Co$_{4}$EuKP$_{4}$ (010) [Cmmm] was studied in RPBE, where its RPBE E$_{ads}$(N$_{2}$, molecular) equals -0.38 eV.

Within HSE06, RaSi$_{2}$O$_{5}$ [Pnma] is found to have a volume per atom of 16 Å³/atom.

Eu$_{4}$La$_{5}$Ca$_{2}$K [P$\bar{3}$m1] was studied in r2SCAN+rVV10, where its ΔE$_{f}$ equals 0.0 eV/atom.

Within LDA against the same mixture relaxed again, Ru$_{5}$Si [P$\bar{6}$2m] (compare: mixture) is found to have a LDA decomposition energy (compound minus competing-phase mixture) of 192 meV per atom.

Within HSE06 (on a learned potential's structures, which DFT didn't relax again where its forces were small, with any size correction from that potential's own relaxations, and in HSE06's lattice), strontium metatantalate (SrTa$_{2}$O$_{6}$) [Fm$\bar{3}$m] (ion: Cu, by: interstitial, directions: 1) is found to have a lowest barrier to long-range interstitial Cu migration with the HSE06 hybrid functional of 4.16 eV.

MgSi$_{2}$O$_{5}$ (100) [Ima2] was studied in r2SCAN (remark: may be polar), where its surface energy γ equals 3.8 J/m².

Within r2SCAN+rVV10, ZnNi$_{3}$Sc$_{2}$Sb$_{3}$ [Imm2] is found to have a total magnetic moment per atom of 0.0 μB per atom.

Within DD-RSH-CAM, as a correction to r2SCAN, ordered Ba$_{0.5}$Sr$_{0.5}$AlSiN$_{3}$ (010) [Pmc2$_{1}$] is found to have a DD-RSH-CAM ionization potential of the most stable surface of 3.72 eV and a DD-RSH-CAM electron affinity of -0.76 eV.

Pb2Co3VF12 [R3] was studied in HSE06, where its total magnetic moment per atom equals 0.0 μB per atom.

Within r2SCAN+U ΔSCF, scaled to measurement, monoclinic BaSrLuH₇ [C2/c, no. 15] (remark: in a strongly distorted host) is found to have an estimated lowest 4f→5d absorption energy of Ce³⁺ of 2.34 eV.

Ti$_{10}$CsGe$_{10}$Sb$_{10}$ [I4/mmm] was studied in r2SCAN+rVV10, where its mean surface energy of the equilibrium morphology equals 0.83 J/m², its Wulff area ratio A$_{hkl}$/A$_{total}$ for the dominant form equals 52 %, its Wulff shape flatness equals 2.61, its crystal elongation from the Wulff construction equals 1, its sphericity Ψ of the equilibrium particle shape equals 0.80 and its nanoparticle formation energy (size 5 nm) equals -0.325 eV/atom.

Within r2SCAN, ZnV$_{2}$TiC$_{2}$ [P6$_{3}$/mmc] is found to have a volume per atom of 11 Å³/atom.

MoNb$_{3}$Te$_{6}$OF$_{23}$ [P1] was studied in DD-r2SCANH with spin-orbit coupling, where its lowest direct band-to-band transition energy minus band gap in DD-r2SCANH equals 0.00 eV.

The (010) face of germanium(IV) sulfide (GeS$_{2}$) [I2$_{1}$2$_{1}$2$_{1}$] was studied in r2SCAN+rVV10, where its surface energy γ equals 0.3 J/m².

Within HSE06, Ga$_{5}$AgSe$_{8}$ [P1] is found to have a calculated E$_{gap}$ with SO coupling of 1.62 eV.

Within r2SCAN, the (100) surface of L10 CoPt [P4/mmm] is found to have a surface energy γ of 2.2 J/m².

Within r2SCAN+U, at the ground state's structure, Ga$_{2}$Ba$_{3}$N$_{4}$ [Pnna] is found to have an estimated depth of the Ce³⁺ 5d level below the conduction band edge of 0.12 eV.

Within r2SCAN, Ni$_{6}$AcLa$_{2}$B$_{6}$C$_{3}$ (011) [Fmmm] (spin polarisation off) is found to have a surface energy γ of 1.2 J/m².

The (11-1) surface of Lu2NiGe6 [C2/m] (no spin) was studied in r2SCAN, where its surface energy γ equals 1.2 J/m².

Ta$_{2}$Y$_{5}$O$_{12}$ [C2/m] was studied in r2SCAN, where its volume per atom equals 13 Å³/atom.

Within r2SCAN, Au$_{12}$Ba$_{11}$As$_{12}$ [P6$_{3}$/mcm] (spin polarisation off) is found to have a ΔE$_{f}$ of -1.0 eV/atom.

Within r2SCAN+rVV10, TiFeCoAl [F-43m] is found to have a volume per atom of 12 Å³/atom.

Hf$_{18}$Si$_{11}$N$_{31}$ [P$\bar{6}$2m] was studied in r2SCAN, where its volume per atom equals 12 Å³/atom.

Ta$_{10}$Ge$_{6}$Si (11$\bar{2}$0) [P$\bar{3}$1m] was studied in r2SCAN, where its vacuum work function equals 4.6 eV.

Within the study of doping limits (r2SCAN, against HSE06's band edges), Mg7HgCd16Zn8O32 [C2/m] is found to have an E$_{pin}$(p-type) − E$_{VBM}$ of 0.51 eV and an n-type pinning energy below the CBM of -0.10 eV.

Within r2SCAN, Bi$_{4}$GaTa$_{13}$Cs [P2/m] is found to have a volumetric mass density of 12.30 g/cm³, a decomposition energy (negative if stable) of 67 meV per atom, an E$_{coh}$ per atom of 6.16 eV/atom and a density of states at the Fermi level of 0.81 per eV per atom.

Within HSE06, NiV2O6 [Pmma] is found to have a calculated band gap E$_{g}$ of 3.2 eV.

BiAs$_{3}$O$_{9}$ [Cc] was studied in r2SCAN, where its G equals 12 GPa and its Young's modulus (Y) equals 31 GPa.

Ba2CdZrO5 [Ima2] (ion: Cu, by: interstitial, directions: 1) was studied in r2SCAN (on a learned potential's structures, which DFT didn't relax again where its forces were small, with any size correction from that potential's own relaxations) (remark: here with no correction for the supercell's size), where its lowest energy barrier for long-range migration of interstitial Cu equals 0.86 eV.

Al$_{3}$In$_{12}$GdF$_{24}$ [Fmmm] was studied in HSEsol, where its calculated band gap E$_{g}$ equals 3.4 eV.

Within revTPSS, Hf$_{2}$BBi$_{2}$ [P$\bar{3}$m1] is found to have a total magnetic moment per atom of 0.0 μB per atom.

Within HSE06, AlCsTe$_{2}$ [C2/c] is found to have a calculated smallest direct band-gap energy E$_{g}$,dir of 2.87 eV.